{"formula": "tetragonal Hf2AuAs4", "sg": "P-4m2, tetragonal", "xc": "DFT (PBEsol)", "DOS within ~0.2 eV of EF [states/eV per atom]": 0.218}
{"formula": "cubic MnCo2In", "sg": "Fm-3m, cubic", "case": "on the lattice of MnCo2Al", "xc": "DFT (PBEsol)", "elastic modulus C12 [GPa]": 306.0, "elastic modulus C44 [GPa]": 181.3, "largest local spin magnetic moment μ_spin [μB]": 2.613, "isotropic Poisson ratio (VRH)": 0.354, "longitudinal wave speed cL in a polycrystal [km/s]": 6.736, "S-wave velocity of the polycrystalline material [km/s]": 3.200}
{"formula": "orthorhombic Co2Cu4AgPt", "sg": "Pmm2, orthorhombic", "xc": "EAM (force field)", "Voigt–Reuss–Hill shear modulus [GPa]": 40.05, "Young's modulus E in the Hill approximation [GPa]": 109.4, "isotropic Poisson ratio (VRH)": 0.366, "longitudinal wave speed cL in a polycrystal [km/s]": 4.141, "S-wave velocity of the polycrystalline material [km/s]": 1.903, "ΘD (elastic) [K]": 273.9}
{"formula": "In2AlNSb2", "sg": "F222", "xc": "DFT (PBEsol)", "formation enthalpy [eV atom⁻¹]": 0.30}
{"formula": "cubic WO3", "sg": "Pm-3m, cubic", "case": "+4.5% shear strain between [110] and [001]", "xc": "r2SCAN0", "theoretical electronic band gap [eV]": 2.61, "measured": "unstrained WO3 (P21/c): band gap = 2.7 eV (indirect)"}
{"formula": "rhombohedral Pt4GeTe5", "sg": "R-3m, rhombohedral", "case": "-1.2% biaxial strain in the (11-20) plane", "xc": "HSE06 hybrid DFT", "theoretical electronic band gap [eV]": 0.00}
{"formula": "cubic Pt7Ge", "sg": "Fm-3m, cubic", "case": "+2% uniaxial strain along [110], other dimensions held", "xc": "GFN1-xTB (tight binding)", "energy relative to the unstrained structure [meV/atom]": 3.343, "σ (uniaxial, tension positive) [GPa]": 2.749}
{"formula": "cubic CoFe7", "sg": "Fm-3m, cubic", "case": "on the lattice of CoCu7", "xc": "rVV10", "magnetization M [Bohr magnetons per atom]": 2.45}
{"formula": "triclinic NiS2O7", "sg": "P-1, triclinic", "xc": "DFT (PBEsol)", "remark": "doubtful", "me* [m₀]": 2.26}
{"formula": "KPbBr3", "sg": "Pnma", "xc": "MACE-MPA-0 (machine-learned potential)", "remark": "doubtful: it relaxed to a cell whose proportions differ from the given one's by over 8%", "V/N [Å³/atom]": 36.3}
{"formula": "L12-ordered CoPt3", "case": "-1% uniaxial strain along [001]", "xc": "PBEsol+DMFT", "largest local d moment surviving at long times in the paramagnet [μB]": 1.676, "maximum equal-time d-shell moment [μB]": 1.944, "ratio of the quasiparticle effective mass to the band mass": 3.390}
{"formula": "tetragonal Cd3PbS3Se", "sg": "P4/mmm, tetragonal", "xc": "WC", "reflectance R at λ = 589 nm [%]": 40.65, "optical constant n at 589 nm": 4.154, "absorption index k at 589 nm": 1.196, "optical constant n at 193 nm": 1.265, "absorption index k at 193 nm": 1.681}
{"formula": "trigonal ZrTi5C4", "sg": "P3m1, trigonal", "xc": "DFT (PBEsol)", "V/N [Å³/atom]": 12.6}
{"formula": "hexagonal LaNiIn", "sg": "P-62m, hexagonal", "xc": "r2SCAN meta-GGA", "DOS within ~0.2 eV of EF [states/eV per atom]": 0.765}
{"formula": "trigonal Nb4W3Mo2", "sg": "P-3m1, trigonal", "xc": "MACE-MPA-0 (machine-learned potential)", "lowest zone-center optical phonon frequency (negative if imaginary) [cm^-1]": 110.2}
{"formula": "hexagonal KBaMo6Se6", "sg": "P-6, hexagonal", "xc": "PET-OMAD-S (machine-learned potential)", "lowest zone-center optical phonon frequency (negative if imaginary) [cm^-1]": 61.53}